r2SCAN+rVV10 predicts that a surface N atom (bonded to 2 Si, and to C of the adsorbate; 0.3 Å below the adsorbate-free surface's top heavy atom) beside reacted hexafluorobutadiene (split into C2F3 (on N and Si), C2F2 (on N and Si) and F (on Si)) on pristine β-Si$_{3}$N$_{4}$(0001) (coverage 0.67 per nm²) (remark: the surface is metastable, as it has a lower form; other products may be lower) has a shortest N–Si bond length of 1.74 angstrom, a distance from N to its farthest bonded Si neighbor of 1.75 angstrom and a N–C bond length to the adsorbate of 1.38 angstrom.